Simulation summary

| Crystal | Space group | Method | Remark | Energy of mixing from InGaP2 and InGaAs2 in the R-3m structure [meV/atom] |
|---|---|---|---|---|
| GaInAsP | #160 | mBEEF | doubtful: it includes the strain energy of another functional's geometry | 16.26 |